Simulation summary

underdense amorphous InGaZnO₄ of density 5.24 g/cm³, In atom (bonded to 5 O; 3.47 Å from the defect) at interstitial H (charge +1; as a hydroxyl; nearest metals In at 2.6 Å, In at 2.6 Å, In at 2.9 Å, Ga at 3.1 Å and In at 3.1 Å); HSE06 on r2SCAN geometries (remark: such values missed their lab check, which had only other elements; a learned potential made the glass); ¹¹⁵In quadrupolar coupling constant C_Q -304 MHz
NaTaO₃ in its perovskite form, (001) film at +3% biaxial strain, space group Cc, pseudocubic axes a ≤ b; PBEsol on r2SCAN+rVV10 geometries (remark: not checked against measurements); average sodium Born charge along a 1.12 e; ⟨Z*_bb⟩ of Na 1.12 e; average c-axis Born charge of sodium 1.10 e; average tantalum Born charge along a 7.60 e; ⟨Z*_bb⟩ of Ta 7.60 e; average c-axis Born charge of tantalum 8.07 e
clean (010)-oriented NiSi surface (Pnma convention, b shorter than a and c), N atom (bonded to 3 Si, and to Si of the surface) of intact adsorbed trisilylamine, adsorption density 0.89 nm⁻²; RPBE ΔSCF on r2SCAN+rVV10 geometries (remark: not checked against measurements; the thin slab distorts; the surface is metastable, as it has a lower form; partly dissociated, with a bond stretched by over 18%; at best metastable, as a reacted form is lower); N 1s binding energy shift relative to N bonded to 3 Si in gas-phase SiH₃(NSi₂H₆), with the work function of the adsorbate-free surface added -0.69 eV
In-Ga-Zn oxide (amorphous, 3:1:2 metal atomic ratio), O atom (neighbours Zn at 1.99 Å (which has 4 O), In at 2.12 Å (4 O), In at 2.13 Å (6 O), In at 2.45 Å (6 O); 3.62 Å from the defect) at an O vacancy holding one H (charge 0; as H on metal; the missing O was bonded to 3 In and 1 Ga; nearest metals In at 2.0 Å, Ga at 2.1 Å, In at 2.2 Å, In at 2.3 Å and Zn at 3.2 Å); DFT (r2SCAN) (remark: a learned potential made the glass; it may ionize in a larger cell; this form is never the stable one in HSE06); s-projected atomic spin population (PAW sphere) 0.007 electrons; n_p↑ − n_p↓ within the atomic PAW sphere 0.084 electrons
O vacancy with added H near the interface of orthorhombic Hf0.5Zr0.5O2(100) on amorphous SiO2, d = 0.7 Å from interface 1, in the o-Hf₀.₅Zr₀.₅O₂ region; HISS (remark: one site in one model; a metastable level in HSE06; the passivant doesn't stay bonded at the defect; its depth differs with its charge; the same calculation in HSE06 missed its lab check); (+2/+1) charge transition level above the VBM of orthorhombic Hf₀.₅Zr₀.₅O₂ 2.50 eV
1L ZrSe₂ on 1L GaSe with parallel alignment and AbbA-CaB stacking order, anion positions in capital letters, lowest plane first, strained to remove the lattice mismatch; rev-vdW-DF2 with spin-orbit coupling (remark: not checked against measurements); valence-band maximum (VBM) at Γ vs. vacuum above the slab -5.606 eV; share of the VBM partial charge density in layer 1 from the bottom 0.00 %; share of the VBM partial charge density in layer 2 from the bottom 100 %; CBM energy at the M point referenced to the top-surface vacuum level -5.344 eV; layer 1 character of the conduction-band minimum (bottom layer = 1) 1 %; layer 2 character of the conduction-band minimum (bottom layer = 1) 99 %
a-SiO₂ with a surface OH coverage of 4.1 per nm², MoCl5 adsorbed on a full inhibitor layer of (dimethylamino)trimethylsilane (bound by SiMe3(NMe2) + H* → SiC3H9* + C2H7N; 2.8 per nm²), 1.45 nm² supercell; r2SCAN+rVV10 (remark: one patch of a glass that a learned potential made; the slab has a lower form); closest approach of the molecule's Cl to any inhibitor H atom 2.87 Å; vertical distance of the precursor's Mo above the undisturbed layer's highest heavy atom 1.3 Å; net Bader charge on the adsorbed molecule -0.01 e
Rh (Fm-3m), Ca on Rh's site; r2SCAN + defect scattering theory; residual resistivity per atomic percent in the dilute limit 3.19 μΩ cm per at.%
amorphous In-Ga-Zn oxide (In:Ga:Zn = 2:1:1), O atom (neighbours In at 2.09 Å (which has 5 O), In at 2.16 Å (6 O), Zn at 2.33 Å (5 O), In at 2.38 Å (6 O); 2.59 Å from the defect) at interstitial H (charge -1; as H on metal; nearest metals Ga at 1.6 Å, Zn at 2.4 Å, In at 2.7 Å, In at 3.3 Å and In at 3.3 Å); DFT (r2SCAN) (remark: not checked against measurements; a learned potential made the glass; usually not the lowest form at this charge; without the cell's charged background, about 0.2 eV higher per unit of positive charge; with the core hole its sign may differ); initial-state contribution to the O 1s binding energy shift from the average over O atoms in the defect-free film -0.72 eV; initial-state O 1s core-level binding energy shift relative to the same atom in the defect-free structure -1.02 eV
gaseous TeF, name: tellurium monofluoride; PBE0-D3(BJ)//ωB97X-D3(BJ) (remark: not checked against measurements); vertical ionization energy 9.20 eV; adiabatic IP 9.15 eV; vertical electron affinity (VEA) 1.99 eV; vertical photodetachment energy of the anion 2.15 eV
Σ5(430)/(100)[001] asymmetric tilt GB in fcc Ag; DFT (PBEsol) (remark: not checked against measurements; the cut leaves faces that lie above the crystal's plain ones); interfacial work of separation 1.79 J/m^2
Zn cluster with 2 atoms on W(110), minimum-energy configuration found, non-reacted with the surface; DFT (PBEsol) (remark: the same calculation in r2SCAN+rVV10 missed its lab check); energy gain per atom on clustering of isolated adatoms (positive if clustering is favorable) 0.09 eV; adatom detachment energy (one atom, final state an isolated adatom) 0.17 eV; energy per atom relative to the bulk metal -0.33 eV; cluster binding energy per atom with respect to atoms in vacuum (> 0 if bound) 1.92 eV
Ti_6 on TiN(111) whose next N layer is fully replaced by O, most stable 3D or vertical isomer; r2SCAN+rVV10 (remark: an idealized termination); shortest intracluster Ti–Ti distance 2.43 Å; shortest bond length to surface O 1.99 Å; net Bader charge of the cluster 5.06 e; Hirshfeld net spin population N↑ − N↓ of the cluster 5.9 μB; adhesion energy relative to the free cluster frozen in its supported geometry (positive = bound) 15.11 eV
Hf₀.₅Zr₀.₅O₂ in the polar orthorhombic Pca2_1 phase, (001) film, 0% biaxial strain, Hf₁₆Zr₁₆O₆₄ SQS cell, homogeneous polarization switching via Pbcm with O crossing the cation planes; HSE06 on r2SCAN+rVV10 geometries (remark: not checked against measurements); polarization switching barrier 183.8 meV per formula unit
atomic O adsorbed on Si-terminated C54-TiSi2(111); optB88-vdW//rev-vdW-DF2 (remark: the same calculation in rev-vdW-DF2 missed its lab check); formation energy relative to H₂O(g) and H₂(g) -1.21 eV
CCHCHCHC* dissociation to CCHCHCC* + H* at the (110) surface of molybdenum; harmonic transition-state theory on optB88-vdW//rev-vdW-DF2 (remark: the same calculation in rev-vdW-DF2 missed its lab check on barriers); log10 k_fwd (s⁻¹) at 200 °C 6.7; log10 k_fwd (s⁻¹) at 300 °C 7.8; log10 k_fwd (s⁻¹) at 400 °C 8.6; log10 of the site-normalized backward rate constant in s⁻¹ at unit coverages, 300 °C 4.0